According to HSEsol, In2Se (space group P-3m1) (-1% biaxial strain in the (11-20) plane) has a cell volume per atom of 26.2 Å³ per atom.

According to GAM, YPd$_{2}$Ge$_{2}$ (space group I4/mmm) (+1% uniaxial strain parallel to [100]) has a cell volume per atom of 18.8 Å³ per atom.

At the SCAN+rVV10 level, Sr$_{3}$Ga$_{2}$O$_{6}$ (space group I4/mmm) shows a cell volume per atom of 13.5 Å³ per atom.

At the r2SCAN+D3(BJ) level, H$_{2}$InBr$_{5}$ (space group P1) shows a cell volume per atom of 28.6 Å³ per atom.